Calculated properties

When WSTe [Pm] (uniaxial strain ε = -2% along [010]) is calculated with PBE+D3(BJ), the V/N is 21.2 A^3/atom.
We ran PW91 on RuSi [Fm-3m] and found that its Fermi-surface average of v_F is 3.197 10⁵ m/s.
When Ba2HfTe4 [I4/mmm] (ε_biax = +1.6% in the (001) plane) is calculated with PBE, the computed band-gap energy is 0.00 eV.
We ran r²SCAN on NiAl2 [P-3m1] (+1% biaxial strain in the (0001) plane) and found that its V/N is 13.6 A^3/atom.